Simulation summary

* gallium arsenide (No. 216), Si_Ga at the Ga core of the perfect 60° dislocation, Burgers vector 1/2⟨110⟩, line along ⟨110⟩, glide plane (111), core structure: glide set, with a 5/7 ring and a single period, one defect per 16.0 Å of line: HSE06 on r²SCAN geometries (remark: not checked against measurements; includes the potential of a charged line, which depends on the cell) ε(+1/-1) − E_VBM,bulk at the core 0.68 eV
* silicon (No. 227), Al_i at the 90° Shockley partial, Burgers vector 1/6⟨112⟩, line along ⟨110⟩, glide plane (111), core structure: glide set, with the single-period reconstruction, one defect per 15.4 Å of line: r2SCAN meta-GGA (remark: not checked against measurements) ε(+1/0) − E_VBM,bulk at the core 0.31 eV, ε(0/-1) − E_VBM,bulk at the core 0.50 eV